monoclinic ZrO2 (space group P21/c), Os on Zr's site, charge 0, spin 1, about C1 symmetry by hybrid DFT (HSE06) => total spin population on the O atoms 0.43 electrons, total spin population on the Os atoms 1.53 electrons, total spin population on the Zr atoms 0.04 electrons